Calculated properties

compound & symmetry & case & functional & remark & highest-frequency Γ mode without LO–TO splitting [1/cm] \\
\hline
CH$_{3}$N$_{3}$O$_{2}$Se & P$\bar{1}$ & at 2 GPa & rVV10 & without LO-TO splitting & 3113 \\